crystal; space group; case; theory; remark; result
ordered Mg0.5Zn0.5Te; I-42d, tetragonal; -1% biaxial strain in the (110) plane; PBEsol; without LO-TO splitting; maximum zone-center phonon frequency (no LO-TO splitting) 257 1/cm
Mg6In2N; P4/mmm, tetragonal; -; TM; -; theoretical energy gap 0.0 eV